First-principles data

According to SevenNet-0 (machine-learned potential), orthorhombic NbTaInLiN4 in F222 has an energy of mixing from LiInTa2N4 and LiInNb2N4 in the I-4m2 structure of -11.70 meV/atom.